First-principles data

* •N≡Ga3 dangling bond with the N replaced by Se, near the interface of Si<sub>3</sub>N<sub>4</sub> on polar-face GaN, 1.1 Å into the GaN from interface 2, the N face, (000-1), of GaN against Si3N4: TASK (remark: one site in one model; shallow levels aren't counted; the defect moves or rebonds away from this site; its depth differs with its charge) charge state with minimum formation energy at the GaN VBM 2 e, equilibrium charge state with E<sub>F</sub> at the conduction band edge of GaN 0.00 e